{"formula": "single C atom inserted into amorphous TaN", "case": "in one cell, at the highest saddle of the easiest endless path, with nearby atoms N 1.87, Ta 2.04, Ta 2.05, Ta 2.20 Å away", "xc": "r²SCAN", "remark": "a learned potential made the glass", "imaginary vibrational frequency of C in the fixed host (lowest of three modes) [cm⁻¹]": 393, "median of the three carbon vibration frequencies in the frozen-host approximation [cm⁻¹]": 455, "C vib. freq. (highest of 3, fixed host) [cm⁻¹]": 821}
{"formula": "cubic ZrN", "sg": "Fm-3m", "case": "freestanding 0.4-nm-thick (111)-oriented thin film, thickness 3 atomic layers, two Zr-terminated surfaces, T = 300 K, I ∥ [1-21]", "xc": "RPBE on rescaled r2SCAN geometries", "remark": "not checked against measurements", "ballistic conductance per unit width [G₀/nm]": 5.47, "ballistic conductance per unit cross-sectional area [×10¹⁵ S/m²]": 1.06, "specific ballistic conductance (G/A) divided by its bulk value": 0.949, "fraction of bulk conductivity at the same constant scattering time": 0.469, "G↑/(G↑ + G↓) in the ballistic limit (↑ = majority spin) [%]": 27}
{"formula": "first transition state in the aqueous cleavage of the Zr-N bond of Zr(OH)3-NH2 (a cluster model of the oxidised surface of a nitride of Zr) by HCl", "case": "3 further explicit waters, etchant at 1 mol/L, its parts already together, a path on which the metal first binds the new group; at this point: Zr-Cl forms", "xc": "B3LYP-D4/C-PCM", "Zr(central)–N(leaving) bond length [Å]": 2.345, "magnitude of the imaginary vibrational frequency [cm⁻¹]": 52, "zirconium–chlorine separation along the forming bond [Å]": 3.393, "∠(incoming group···central atom–leaving group) [degrees]": 67}
{"formula": "gaseous Zr(OtBu)3", "case": "name: tris(tert-butoxo)zirconium", "xc": "B2GP-PLYP-D3(BJ)//ωB97X-D3(BJ)", "remark": "not checked against measurements", "vertical IE [eV]": 5.71, "adiabatic ionization potential [eV]": 5.47, "vertical electron affinity [eV]": 0.27, "adiabatic electron affinity (AEA) [eV]": 0.33, "vertical detachment energy (VDE) of the anion [eV]": 0.36}
{"formula": "gaseous Nb(NtBu)F3⁺", "case": "doublet, cation of: (tert-butylimido)trifluoroniobium", "xc": "ωB97X-D3(BJ)", "Hirshfeld charge on Nb [e]": 1.22, "NtBu Hirshfeld charge [e]": 0.32, "minimum Hirshfeld atomic charge q(F) [e]": -0.19, "highest q_Hirshfeld among the F atoms [e]": -0.17, "Hirshfeld N_α − N_β for the Nb atom": 0.12, "Hirshfeld fragment spin of the tert-butylimide ligand": 0.84}
{"formula": "β-Si3N4(0001) with 6.0 NH2 and 6.0 NH per nm²", "case": "reaction Hf-N-H* + TaCl5 → Hf-N-TaCl4* + HCl (next cycle's ligand exchange; following N-H* + HfCl4 → N-HfCl3* + HCl and then N-HfCl3* + NH3 → N-HfCl2(NH2)* + HCl and then N-HfCl2(NH2)* + NH3 → N-HfCl(NH2)2* + HCl and then N-HfCl(NH2)2* + NH3 → N-Hf(NH2)3* + HCl; the grafted Hf is bonded to one N and two NH2 of the surface), 1.50 nm² cell", "xc": "r2SCAN+rVV10", "remark": "not checked against measurements; other bonds change too", "precursor-state adsorption energy before reaction (negative = bound) [eV]": -2.68}
{"formula": "the gas-phase dissociative ionization e⁻ + SnH2(PH3) → SnH2⁺ (as loosely held pieces) + PH3 + 2 e⁻", "xc": "r2SCAN-D4//ωB97X-D3(BJ)", "remark": "not checked against measurements", "0 K thermochemical threshold energy [eV]": 8.55}
{"formula": "CH3F adsorbed on Ru(0001), with a full layer of H in fcc hollows", "case": "coverage 0.99 per nm², intact", "xc": "r2SCAN+rVV10", "shortest nonbonded distance from F of the adsorbed species to Ru of the substrate surface [Å]": 3.29, "largest change in C-F bond length on adsorption [Å]": 0.006, "largest change in C-H bond length on adsorption [Å]": 0.001}
{"formula": "the gas-phase reaction AlMe2(NC4H8) → AlMe2 + NC4H8", "case": "NC4H8: pyrrolidino", "xc": "a collision-limit estimate on ωB97M(2)//PBE0-D3(BJ)", "remark": "not checked against measurements", "upper-limit estimate of log10(k_∞ / s⁻¹) at T = 200 °C": -24.9, "upper-limit estimate of log10(k_∞ / s⁻¹) at T = 300 °C": -17.1, "upper-limit estimate of log10(k_∞ / s⁻¹) at T = 400 °C": -11.7}
{"formula": "monoclinic InGaZnO4", "sg": "P2/m", "case": "F at an interstitial site, ordered-cation model, N↑ − N↓ equivalent to 1 μB at q = 0 and 0 μB at q = -1", "xc": "HSE", "remark": "the carrier changes its orbital on the way; one vibration describes it poorly; such barriers missed their lab check, and real ones can be far lower", "classical e⁻ capture barrier (CCD curve crossing, q_initial = 0) [eV]": 0.01}
{"formula": "Cl at a Si site of the [001] Σ5 (310) symmetric tilt grain boundary in C1 (CaF2-type) NiSi2", "case": "solute concentration at the boundary of 1 atom/0.92 nm²", "xc": "r²SCAN", "remark": "not checked against measurements; the solute relaxes over 1 Å off that site", "segregation energy at the most stable site, relative to a substitutional site in bulk NiSi2 (negative = favorable segregation) [eV]": -1.84}
{"formula": "polar orthorhombic (Pca21) Hf0.5Zr0.5O2 with La on 6.25% of the cation sites, Ti on 3.12% of the cation sites and compensating vacancies on 1.56% of the O sites", "case": "stress-free, one quasi-random Zr15Hf14La2TiO63 cell", "xc": "GGA-PBEsol", "mean strain-clamped static permittivity, electronic plus ionic": 26.6, "static dielectric constant along the long a axis at fixed strain": 23.2, "static dielectric tensor component ε_22 at constant strain": 28.2, "static dielectric constant parallel to the polarization axis c at constant strain": 28.3}
{"formula": "the reaction Ir(MeCp)(chd)* → Ir(cyclo[CH2CHCHCHCHCH])(MeCp)* + H* on Ir(111) precovered with 5.6 NH per nm²", "case": "1.61 nm² cell, chd: 1,3-cyclohexadiene", "xc": "harmonic transition-state theory on RPBE//rev-vdW-DF2", "remark": "the layer has a lower arrangement that the search missed; the search may have missed a lower arrangement of the layer; may be too fast, as any rise to the separated fragments isn't counted; the reactant is unbound in this method, so this means little", "log10 of the forward rate constant in s⁻¹ at 200 °C": -3.3, "log10 of the forward rate constant in s⁻¹ at 300 °C": -0.6, "log10 of the forward rate constant in s⁻¹ at 400 °C": 1.4}
{"formula": "cubic Y2O3", "sg": "Ia-3", "case": "interstitial Au", "xc": "HSE", "remark": "this charge state isn't settled", "shortest Au–O bond length, q = -2 [Å]": 2.40}
{"formula": "polar Pca2_1 Hf0.5Zr0.5O2(001) slab between the Ti faces of two TiN(111) electrodes shorted together", "case": "8 cation planes thick, ordered alloy, rock-salt TiN strained to fit the film, abrupt single-domain model, polarization counted from cubic fluorite, with 1/2 O removed for each outermost cation at its top interface, polarized toward the top interface, planes counted from the interface that the polarization points away from", "xc": "r2SCAN+rVV10", "remark": "not checked against measurements; the film became distorted at an interface", "out-of-plane polar off-centering of cations relative to anions in cation plane 2 [Å]": 0.26, "out-of-plane polar off-centering of cations relative to anions in cation plane 3 [Å]": 0.27, "out-of-plane polar off-centering of cations relative to anions in cation plane 4 [Å]": 0.27, "out-of-plane polar off-centering of cations relative to anions in cation plane 5 [Å]": 0.27, "out-of-plane polar off-centering of cations relative to anions in cation plane 6 [Å]": 0.27, "out-of-plane polar off-centering of cations relative to anions in cation plane 7 [Å]": 0.18}
{"formula": "polar orthorhombic (Pca21) Hf0.5Zr0.5O2 with Al on 6.25% of the cation sites and compensating vacancies on 1.56% of the O sites", "case": "(111) thin film under -1% biaxial strain, one quasirandom Hf15Zr15Al2O63 supercell", "xc": "LDA", "remark": "not checked against measurements", "mean strain-clamped static permittivity, electronic plus ionic": 25.4, "static dielectric constant normal to the film at fixed strain": 26.9, "mean electronic dielectric constant": 5.22, "static dielectric constant along the long a axis at fixed strain": 19.7, "static dielectric tensor component ε_22 at constant strain": 24.9, "static dielectric constant parallel to the polarization axis c at constant strain": 31.5}
{"formula": "amorphous indium gallium zinc oxide with an atomic ratio of In:Ga:Zn = 3:2:1", "case": "In atom (with a share of the trapped electrons; neighbours O at 2.13, 2.16, 2.22 and 2.26 Å; nearest metal In at 2.80 Å; 2.09 Å from the defect) at an O vacancy holding one H (charge -1; as H on metal; the missing O was bonded to 2 In and 2 Ga; nearest metals Ga at 2.0 Å, In at 2.1 Å, In at 2.2 Å, Ga at 2.2 Å and In at 3.5 Å)", "xc": "r²SCAN", "remark": "such values missed their lab check, which had only other elements; a learned potential made the glass; metals trap two of the electrons, and in HSE06 such forms are almost never as stable as charge +1", "¹¹⁵In C_Q [MHz]": -291, "electric field gradient asymmetry parameter": 0.60}
{"formula": "cubic Cu", "sg": "Fm-3m", "case": "cleavage fracture on a (111) plane decorated with Pb_Cu substitutional defects, 4.52 Pb atoms/nm² (1 per 4 primitive surface cells), charge-neutral supercell, cleaved between atomic layers 2.06 Å apart, Pb on the relaxed cleavage surface", "xc": "r²SCAN", "Bader charge on Pb [e]": 0.20, "d_min(Pb-Cu) [Å]": 2.714, "height h_Pb above the highest host surface atom [Å]": 0.99}
{"formula": "hydroxylated monoclinic ZrO2(-111) facet bearing 4.5 bridging OH groups per square nanometer", "case": "Mo(C6H6)2 adsorbed, simulation cell cross-section 1.33 nm²", "xc": "transition-state theory on optB88-vdW//r2SCAN+rVV10", "remark": "not checked against measurements; a structure isn't fully relaxed", "molecular desorption activation energy from the local Arrhenius slope at 250 °C [eV]": 0.83, "lg(k_des/s⁻¹), molecular desorption, T = 150 °C": 6.5, "lg(k_des/s⁻¹), molecular desorption, T = 250 °C": 8.4, "lg(k_des/s⁻¹), molecular desorption, T = 350 °C": 9.7, "lg(k_des/s⁻¹), molecular desorption, T = 450 °C": 10.6}
{"formula": "wurtzite BeO", "case": "As dopant on an O site", "xc": "HSE", "remark": "not checked against measurements", "spectral width of the emission at room temperature (e⁻ capture, initial q = 0) [eV]": 0.85}
{"formula": "N on O's site in amorphous In-Ga-Zn oxide (In:Ga:Zn = 1:2:1)", "case": "at an O site originally bonded to Zn at 1.87 Å, Zn at 1.91 Å, In at 1.99 Å, Fermi level at the conduction band minimum, against ½N2 and ½O2", "xc": "HSE", "remark": "a learned potential made the glass; not checked against measurements, and a related check on crystals missed; one site in one model; includes a lasting rearrangement of the glass", "formation energy of the defect in the +1 charge state [eV]": 5.28}
{"formula": "gas-phase reaction [Ti(OiPr)4]2 → 2 Ti(OiPr)4", "xc": "a collision-limit estimate on ωB97M-V//PBE0-D3(BJ)", "remark": "not checked against measurements", "upper-limit estimate of log10(k_∞ / s⁻¹) at T = 200 °C": 11.5}
{"formula": "monoclinic HfO2", "sg": "P21/c", "case": "Cr on Hf's site, net spin 2 μB at charge +2 and 1 μB at charge +1", "xc": "HISS", "remark": "the same atoms are lower as another defect", "offset ΔQ of the potential energy curve minima for charge states +2 and +1 [amu^½ Å]": 3.84, "largest atomic displacement between the +2 and +1 charge states [Å]": 0.27}
{"formula": "Sb_2 on graphene", "case": "lowest-energy isomer identified, without surface reaction", "xc": "rev-vdW-DF2", "remark": "the same calculation in r2SCAN+rVV10 missed its lab check", "E_b/n relative to isolated adatoms (positive = attractive) [eV]": 1.64, "energy required to detach a single atom from the cluster onto the bare surface as an isolated adatom [eV]": 3.29, "average energy per atom needed to remove all atoms of the cluster from the surface to vacuum as free atoms [eV]": 1.82}